First-principles data

missing oxygen atom in a low-density amorphous InGaZnO4 network of 4.75 g/cm³, mean over O sites whose first shell is 1 In + 2 Ga; DFT-r2SCAN (remark: a learned potential made the glass; not checked against measurements); energy relative to the mean O site, charge state +2: 0.13 eV